Simulation summary

first intermediate in the aqueous cleavage of the Zr-O bond of Zr(OSiH3)2(OH)-OSiH3 (a cluster model of a silicate of Zr) by HF with H3O⁺, 3 further explicit waters, etchant at 1 mol/L, its parts already together, a path on which the metal first binds the new group; at this point: with the bond whole and a new group other than water on the metal by ωB97M-V/SMD//B3LYP-D4 -> Zr-O Wiberg bond order (bond to the leaving group) 0.82, intrinsic atomic orbital charge on the central Zr 1.75 e, intrinsic atomic orbital charge on the leaving O -0.93 e, Zr-F Wiberg bond order (new bond) 0.24
second TS of F⁻-induced Zr–O bond scission in aqueous Zr(OH)₃-OZr(OH)₃ (a molecular model of ZrO₂), 4 further explicit waters, etchant at 1 mol/L, a path on which the metal first binds the new group; at this point: Zr-O breaks by ωB97M-V/SMD//B3LYP-D4 -> Zr-O Wiberg bond order (bond to the leaving group) 0.10, intrinsic atomic orbital charge on the central Zr 1.74 e, intrinsic atomic orbital charge on the leaving O -0.86 e
first transition state for Zr–O bond cleavage in Zr(OH)F₂-OZr(OH)₃ (ZrO₂ cluster model) by H₃PO₄ in water, 3 further explicit waters, etchant at 1 mol/L, a path on which the metal first binds the new group; at this point: Zr-O forms by ωB97M-V/SMD//B3LYP-D4 -> Zr-O Wiberg bond order (bond to the leaving group) 0.93, intrinsic atomic orbital charge on the central Zr 1.86 e, intrinsic atomic orbital charge on the leaving O -0.81 e, Zr-O Wiberg bond order (forming bond) 0.05